First-principles data

the reaction CoO(EtCp)* → CoO* + (EtCp)* on Co(0001) was studied in harmonic transition-state theory on rev-vdW-DF2 (remark: this method missed its lab check on barriers; the saddle has no imaginary mode on a rigid slab; the barrier may be far too high, as the path may not begin at the reactant's lowest pose), where its lg(k_fwd/s⁻¹) at 200 °C equals 4.0, its lg(k_fwd/s⁻¹) at 300 °C equals 5.5, its lg(k_fwd/s⁻¹) at 400 °C equals 6.5 and its log₁₀(k_−1/s⁻¹), reverse step, per site with θ = 1 for each reacting adsorbate, T = 300 °C equals 9.0. Within harmonic transition-state theory on optB88-vdW//rev-vdW-DF2, the reaction PtCl2(CO)2* → PtCl2(CO)* + CO* on Si-terminated PtSi(011) (axes b < a < c) precovered with 17.7 Pt per nm² (1.58 nm² cell) (remark: the same calculation in rev-vdW-DF2 missed its lab check on clean surfaces' barriers; the surface itself rearranges; may be too fast, as any rise to the separated fragments isn't counted) is found to have a log10 of the reactive sticking coefficient at 300 °C of 0.0. Within r2SCAN+rVV10, the band of the Hf-Cl stretch of Cl bonded to Hf (the higher in wavenumber of 2 such; one mode per cell) at the reacting site after the step HfCl4 → HfCl3* + Cl* on bare InAs(110) (1.6 nm² cell) (remark: noisy force constants; the product may have lower forms) is found to have a harmonic wavenumber of 408 cm⁻¹. Within r2SCAN on HSE06 geometries, N on O's site next to N on O's site in ZrSiO4 [I41/amd] (charge -1, spin 1/2, about C1 symmetry, nucleus: Zr with 2 N at 2.04 to 2.26 Å and 6 O at 2.17 to 2.38 Å, 2.26 Å from the atom with the most spin) (remark: this charge is never the stable one) is found to have an e²qQ/h (⁹¹Zr) of -42.3 MHz and an integrated spin magnetization in the atom's Voronoi volume of -0.023 electrons. Si at the O position in cubic lanthanum(III) oxide (with the pure elements as reservoirs) was studied in rev-vdW-DF2 with HSE06 band edges (remark: an unsure finite-size correction; not checked against measurements), where its defect formation energy with EF halfway between the VBM and CBM equals 4.60 eV and its most stable charge state with the Fermi level at midgap equals 5 e. Within r2SCAN+rVV10, a surface O atom (bonded to Si, and to Zr of the adsorbate; accepting 2 H bonds from N; level with the adsorbate-free surface's top heavy atom) beside reacted Zr(NMe2)4 (turned into C8H25N4Zr (with H from the slab, on O)) on β-Si3N4(0001) with 6.0 OH and 6.0 NH per nm² (coverage 0.67 per nm²) (remark: the surface is metastable, as it has a lower form; other products may be lower) is found to have a d_O-Si of 1.61 angstrom, a bond length between surface O and adsorbate Zr of 2.16 angstrom and a shortest H-bond length H···A (accepted from N) of 1.79 angstrom. the reaction Ta(CH3)(NH)Cl* → Ta(CH3)(NH)* + Cl* on N-terminated ε-TaN(10-11) was studied in harmonic transition-state theory on rev-vdW-DF2 (remark: this method missed its lab check on barriers; an earlier saddle may be higher), where its lg(k_fwd/s⁻¹) at 200 °C equals 4.0, its lg(k_fwd/s⁻¹) at 300 °C equals 5.7, its lg(k_fwd/s⁻¹) at 400 °C equals 6.8 and its log₁₀(k_−1/s⁻¹), reverse step, per site with θ = 1 for each reacting adsorbate, T = 300 °C equals 7.2. Within r2SCAN meta-GGA, an O atom (bonded to 1 In and 3 Zn; 3.21 Å from the defect) at an O vacancy holding one H (charge -1; as H on metal; the missing O was bonded to 1 In and 3 Zn; nearest metals Zn at 1.9 Å, Zn at 2.1 Å, Zn at 2.1 Å, In at 2.2 Å and Zn at 3.1 Å) in indium zinc oxide (amorphous, 1 In per 3 Zn) (remark: such values missed their lab check; a learned potential made the glass; it may ionize in a larger cell; metals trap two of the electrons, and in HSE06 such forms are almost never as stable as charge +1) is found to have a ¹⁷O quadrupolar coupling constant C_Q of 3.00 MHz and an asymmetry ηQ of the quadrupole coupling tensor of 0.44. rhodium interstitial in amorphous GeO2 (charge 0, mean over cells' lowest sites) was studied in HSE06 on r2SCAN geometries (remark: not checked against measurements; a learned potential made the glass), where its E_sol (ref. free Rh atom) equals -2.57 eV. Within PBEsol on rescaled r2SCAN geometries, an added boron atom in amorphous Ti35Al15N50 (in one cell, at the most stable site, with nearby atoms N 1.44, Ti 2.06, Al 2.19, Ti 2.19, Ti 2.24, Ti 2.38 Å away, without zero-point energy) (remark: not checked against measurements; a site's energy may be too low, if the glass itself settled; a cell of the glass isn't fully settled; a most stable site has a host atom moved to another place, and a lower one may have been missed; a learned potential made the glass) is found to have a heat of solution per atom at the most favorable site, relative to α-rhombohedral B of -0.58 eV. the gas-phase ligand exchange Pt(MeCp)(CH3)3 + Al(C2H5)3 → Pt(C2H5)(MeCp)(CH3)2 + Al(C2H5)2(CH3) was studied in ωB97M-V//ωB97X-D3(BJ) (remark: not checked against measurements), where its enthalpy change of the reaction at 298 K equals -19.1 kJ/mol, its ΔG_rxn (100 °C, 1 bar) equals -20.6 kJ/mol, its ΔG_rxn (200 °C, 1 bar) equals -21.5 kJ/mol, its ΔG_rxn (300 °C, 1 bar) equals -22.6 kJ/mol and its ΔG_rxn (400 °C, 1 bar) equals -23.7 kJ/mol. Within transition-state theory with Eckart tunneling on ωB97M-V//ωB97X-D3(BJ), the addition reaction RuOF4 + SiH2Cl2 → Ru(SiH2ClO)ClF4 in the gas phase (remark: not checked against measurements; spin-contaminated; part of the path wasn't followed, so the barrier may be higher; needs a change of spin, so may be far slower; may be far slower at low pressure; a path in another spin may be far faster) is found to have a common logarithm of the limiting high-pressure second-order rate constant in cm³/(molecule·s) at 100 °C via the singlet pathway of -36.1, a common logarithm of the limiting high-pressure second-order rate constant in cm³/(molecule·s) at 200 °C via the singlet pathway of -31.5, a common logarithm of the limiting high-pressure second-order rate constant in cm³/(molecule·s) at 300 °C via the singlet pathway of -28.5 and a common logarithm of the limiting high-pressure second-order rate constant in cm³/(molecule·s) at 400 °C via the singlet pathway of -26.3. Within harmonic transition-state theory on RPBE//rev-vdW-DF2, the reaction Ru(C6H6)(chd)* → Ru(cyclo[CH2CHCHCHCHCH])(C6H6)* + H* on Al/Ru-terminated RuAl(110) (chd: 1,3-cyclohexadiene) (remark: an adsorbate's ring lies on the surface, and has nearly left its metal; the barrier may be too low, as DFT didn't follow the whole path) is found to have a log₁₀(k_−1/s⁻¹), reverse step, per site with θ = 1 for each reacting adsorbate, T = 300 °C of 3.0. the reaction Rh(CH2CHCHCH2)(Cp)* + O* → Rh(CH2CHCHCH2)* + cyclo[CH(O)CHCHCHCH]* on Rh(100) was studied in harmonic transition-state theory on rev-vdW-DF2 (remark: this method missed its lab check on barriers; an adsorbate's ring lies on the surface, and has nearly left its metal; only an estimate, as no saddle converged), where its log₁₀(k1/s⁻¹), forward step, per site with θ = 1 for each adsorbed reactant, T = 200 °C equals -4.7, its log₁₀(k1/s⁻¹), forward step, per site with θ = 1 for each adsorbed reactant, T = 300 °C equals -1.6 and its log₁₀(k1/s⁻¹), forward step, per site with θ = 1 for each adsorbed reactant, T = 400 °C equals 0.5. a freestanding (001)-oriented tetragonal HfO2 (P42/nmc) thin film with a thickness of 6 cation layers (indexed on a 3.6 × 3.6 × 5.2 Å cell, with 2 × (O replaced by NH) on each face per 25 Å² cell) was studied in one-shot HSE06 on r2SCAN+rVV10 orbitals and geometries (remark: not checked against measurements; the bare film is only metastable; it may have no barrier to the lower form; only metastable), where its reaction energy relative to the bare film per O replaced by NH, with NH3 consumed and H2O released (negative if favorable) equals 1.063 eV. Within r2SCAN meta-GGA, Ge at the Σ11 (113)[1-10] symmetric tilt grain boundary of fcc Ir (one solute atom per 0.86 nm²) (remark: only its sign was checked against measurements) is found to have a change in Griffith work of interfacial separation per solute atom (Rice-Wang, negative if embrittling), solute kept at the site where cleavage finds it of -1.52 eV and a change in work of separation per area, solute retained at the site exposed by cleavage of -0.28 J/m^2. Within a collision-limit estimate on r2SCAN-D4//PBE0-D3(BJ), the gas-phase reaction LaCp2Cl → LaCp2 + Cl (remark: not checked against measurements) is found to have an upper bound on log10(k∞/s⁻¹) at 200 °C of -40.7, an upper bound on log10(k∞/s⁻¹) at 300 °C of -30.6 and an upper bound on log10(k∞/s⁻¹) at 400 °C of -23.6. Within HSE06-D3(BJ)//r2SCAN+rVV10, the etch reaction CoCl2(s) + N2H4(g) → CoCl2(N2H4)(g) of bulk CoCl2 [R-3m] (remark: only r2SCAN+rVV10 has a lab check's verdict) is found to have an overall reaction energy, normalized per atom removed of 1.08 eV. the 4H-SiC(0001) slab whose top Si atoms each carry one H, after adsorbing 6.1 HF per nm² (0.98 nm² cell) was studied in HSE06//r2SCAN+rVV10 (remark: a rebuilt layer, which a real surface needn't reach; on the hexagonally stacked one of this polytype's two terraces; r2SCAN+rVV10 missed its lab check on level shifts), where its modification-induced vacuum level shift, measured against the potential deep inside the slab equals 0.67 eV. The reaction Nb-O + CH3OH → Nb-OCH3 + H-O of one molecule with one Nb-O bond in Nb2O5 (amorphous) (at one 2.15 Å bond picked as typical, with the attacked Nb bonded to 6 O, and the leaving O to 3 Nb at angles of 118° and 131° to the bond) was studied in r2SCAN+rVV10 (remark: a learned potential made the glass; the attacked bond doesn't fully break), where its theoretical electronic gap of the cell at k = 0 in the transition state (TS) equals 2.74 eV and its theoretical band gap Eg of the simulation cell (Γ point, product) equals 2.98 eV. Within r2SCAN+rVV10, Pt at the Mg position in tetragonal ordered Mg0.5Zn0.5Se [P-4m2] (an ordered alloy) (remark: this charge state isn't settled) is found to have a Bader charge of the Pt atom in charge state +2 of 0.13 e and a Bader charge of the Pt atom in charge state +1 of 0.19 e. Within DD-r2SCAN, Zn at the In position in bixbyite indium sesquioxide (on the In site with 6 O neighbours at a mean 2.19 Å, net spin 1 μB at charge 0 and 0 μB at charge -1, in a metastable form at charge 0) (remark: the same atoms are lower as another defect) is found to have a mass-weighted structural difference ΔQ = (Σ mi ΔR_i²)^½ between charge states 0 and -1 of 3.11 amu^½ Å and a largest atomic displacement between the 0 and -1 charge states of 0.26 angstrom. Within PBEsol on r2SCAN geometries, silver interstitial in amorphous HfSiO4 (charge -1, Fermi level at mid-gap, mean over cells' lowest sites) (remark: not checked against measurements; a learned potential made the glass) is found to have a solution energy with respect to elemental bulk Ag of 2.94 eV and an E_sol (ref. free Ag atom) of -0.15 eV. Within HISS + transition-state theory with a kT/h prefactor, the interface of SiO2 on Si0.5Ge0.5(001) (strained to match Si) with a nearby Si dangling bond whose three back bonds go to Ge, O and Si (0.7 Å into the Si0.5Ge0.5 from interface 2, total charge 0, reaction: Si-H + H′2 → Si-H′ + HH′) (remark: one path at one site in one model; the reactants have a lower arrangement; the same calculation in HSE06 missed its lab check) is found to have a lg(kf/s⁻¹), ZPE-corrected, at 125 °C of -8.7 and a lg(kf/s⁻¹), ZPE-corrected, at 400 °C of 0.4. Within PBEsol + non-self-consistent spin-orbit coupling on rescaled r2SCAN geometries, a suspended (111)-oriented film, 0.64 nm in thickness, of cubic Nb3Al (triniobium aluminide) [Pm-3n] (9 atomic layers, both faces Al-terminated) is found to have a N(EF) of 0.991 states/(eV atom). Sr on Hf's site next to a vacancy of O in HfZrO4 [Pc] (polar orthorhombic phase, Hf and Zr in alternate (001) planes, charge -1, spin 1/2, on the O site with 2 Hf and 1 Zr at a mean 2.11 Å, about C1 symmetry, nucleus: Sr with 7 O at 2.33 to 2.89 Å, part of the defect, 3.67 Å from the atom with the most spin) was studied in HSE06 hybrid DFT (remark: the isotropic part lacks core polarization), where its ⁸⁷Sr Fermi contact constant a equals -58.3 MHz and its b(⁸⁷Sr) (hyperfine convention A∥ = a + 2b) equals -6.55 MHz. A surface Ti atom (bonded to 5 O, and to F of the adsorbate; 1.7 Å below the adsorbate-free surface's top heavy atom; Ti-O 1.89 to 2.03 Å, Ti-adsorbate F 2.07 Å) beside intact adsorbed MoF6 on hydroxylated anatase TiO2(001) surface (4.7 terminal OH/nm²) (coverage 0.78 per nm²) was studied in PBEsol ΔSCF on r2SCAN+rVV10 geometries (remark: its lab check passed, but had no case like this; the real surface's full reconstruction is left out; its calibration, in a metal, may not carry over; at best metastable, as a reacted form is lower; less sure for a transition metal in a compound), where its Ti 2p3/2 core ionization energy (relative to the vacuum level of the surface with no adsorbate, calibrated using one experimental peak) equals 463.31 eV. Within rev-vdW-DF2, S out-diffusion at Si-terminated IrSi(011) (axes b < a < c, 1.3 S atoms/nm², from its most stable site 2.15 to 4.3 Å deep to that up to 2.15 Å deep) (remark: not checked against measurements; a whole plane shifted sideways, so it may depend on the slab's size) is found to have an effective barrier for the overall process, ZPE not included of 1.32 eV, a ZPE(TS) − ZPE(IS) of -0.04 eV and a pre-exp. factor (300 °C) of 1.2e+13 s⁻¹. Within HSE06 hybrid DFT, interstitial O near the interface of amorphous HfO2 on amorphous In3GaZn2O8 (5.4 Å into the amorphous In3GaZn2O8 from interface 2, bonded to 2 O at charge +2, bonded to 2 In + 1 Zn at charge -2, Fermi level at the VBM of amorphous In3GaZn2O8, against O2 molecules) (remark: one site in one model; includes a wider rearrangement of the stack; the defect moves or rebonds away from this site; not converged with the cell's size; its depth differs with its charge; not checked against measurements) is found to have an E_f (q = -1) of 2.81 eV and an E_f (q = -2) of 3.74 eV. the reaction Sc(Me-amd)3* → Sc(CH3NC(CH3)NCH2)(Me-amd)2* + H* on Sc/Si-terminated ScSi(010) (axes c < a < b) (Me-amd: N,N'-dimethylacetamidinate) was studied in harmonic transition-state theory on rev-vdW-DF2 (remark: this method missed its lab check on barriers), where its lg(k_fwd/s⁻¹) at 200 °C equals 3.8, its lg(k_fwd/s⁻¹) at 300 °C equals 5.6, its lg(k_fwd/s⁻¹) at 400 °C equals 6.8, its log₁₀(k_−1/s⁻¹), reverse step, per site with θ = 1 for each reacting adsorbate, T = 300 °C equals 4.2 and its log10 of the reactive sticking coefficient at 300 °C equals 0.0. Within LAK with a full core hole on r2SCAN geometries, an O atom (neighbours Ga at 1.85 Å (which has 5 O), In at 2.16 Å (6 O), In at 2.23 Å (6 O)) in non-crystalline In–Ga–Zn oxide with [In]:[Ga]:[Zn] = 3:2:1 (defect-free, quenched sample 3, 1 eV broadening, energy scale calibrated to ZnO's measured peak) (remark: not checked against measurements; a learned potential made the glass) is found to have a peak absorption cross section at the oxygen K edge (1st peak out of 5) of 0.75 Mb, an O K-edge absorption cross section at the 2nd of 5 peaks of 0.88 Mb, a maximum cross-section of the 3rd of 5 peaks in the O K-edge absorption spectrum of 0.81 Mb, a maximum cross-section of the 4th of 5 peaks in the O K-edge absorption spectrum of 0.57 Mb and a maximum cross-section of the 5th of 5 peaks in the O K-edge absorption spectrum of 0.38 Mb. the reaction ZrF4(g) + 8 SiH3Cl(g) → ZrSi2(s) + 4 SiCl2(g) + 2 SiF2(g) + 12 H2(g) was studied in r2SCAN+rVV10//rev-vdW-DF2 (remark: this method missed its lab check, putting depositions too far uphill), where its reaction energy (electronic) equals 9.13 eV, its ΔG at 200 °C with each gas at 1 bar equals 3.34 eV, its ΔG at 300 °C with each gas at 1 bar equals 2.27 eV and its ΔG at 400 °C with each gas at 1 bar equals 1.19 eV.